Computed values

Within DFT (LDA), the (111) surface plane of ordered NiGe0.5Si0.5 in Pmn2_1 (no spin) is found to have a γ_surf of 1.88 J/m^2.
Within DFT-r2SCAN, the (001) surface plane of Ca4La6IrPd39Al10 in Pmm2 is found to have a γ_surf of 1.26 J/m^2.